First-principles data

[DFT-PBEsol] Zr2PdSi2 [Immm]: volume = 16.6 Å³ per atom
[DFT-r2SCAN] orthorhombic Y₈O₃N [C222]: volume = 20.3 Å³ per atom
[SG4] cubic Cu₃ZnAu₁₂ [Im-3m]: volume = 15.8 Å³ per atom
[DFT-r2SCAN] tetragonal YLa₄Se₅ [I4/mmm]: volume = 27.6 Å³ per atom